1. Li2N3Br [P4/mbm, #127]: PBEsol (remark: doubtful) hole effective mass mh* harmonically averaged over directions 0.930 m₀
2. ScZn2SbS6 [R3]: r2SCAN hole effective mass mh* harmonically averaged over directions 0.841 m₀, max. Γ phonon freq. (computed cell) 338.1 cm⁻¹